Simulation summary

formula, case, functional, remark, result
gas-phase reaction CH3CH(OH)CH2NCH2 → CH3CHOH + CH2NCH2, -, a collision-limit estimate on CCSD(T)//PBE0-D3(BJ) with Lindemann falloff, not checked against measurements, "log₁₀ k_ub (s⁻¹), upper bound at T = 300 °C and p(N2) = 100 Pa -9.0"
4H-SiC, "F-F pair (F_i–F_i), 4H polytype, charge -1, spin 1/2, about Cs symmetry, nucleus: Si with 4 C at 1.89 Å, 3.04 Å from the atom with the most spin", DD-PBE0 on HSE06 geometries, this charge is never the stable one, spin density integrated over the atom's Voronoi cell 0.002 electrons